First-principles data

Crystal; System; Theory; Remark; Transition-state Al–C bond length for the bond being broken [Å]; Magnitude of the imaginary vibrational wavenumber at the saddle point, slab kept rigid [cm^-1]; Total net Bader charge of the adsorbed species in the TS geometry [e]; Zero-point vibrational energy correction to the forward reaction barrier [eV]
reaction Al(CH3CH(CH2)CH3)3* → Al(CH3CH(CH2)CH3)2* + CH3CH(CH2)CH3* on Al-terminated RuAl(100) precovered with 1.9 (EtCp) per nm²; supercell area of 1.61 nm²; rev-vdW-DF2; "counts from the reactant's rearranged layer; the top may be too high, as its layer is in a higher form than the reactant's; the search may have missed a lower arrangement of the layer"; 2.38; 364; -0.08; -0.02